With r2SCAN+rVV10, we obtain for the reaction Hf-O + HBr → Hf-Br + H-O of one molecule with one Hf-O bond in vitreous Hf2Si2O5N2 (at one 2.02 Å bond picked for a low transition state, with the attacked Hf bonded to 3 O and 2 N, and the leaving O to 1 Si and 1 Hf at an angle of 104° to the bond) (remark: this method missed its lab check on reaction energies; a learned potential made the glass; the search is unsure in glasses with a metal; the attacked bond doesn't fully break) a ΔGr (T = 25 °C, pi = 1 bar for every gas) of 0.69 eV, a ΔGr (T = 400 °C, pi = 1 bar for every gas) of 1.28 eV and a ΔGr (T = 900 °C, pi = 1 bar for every gas) of 2.03 eV.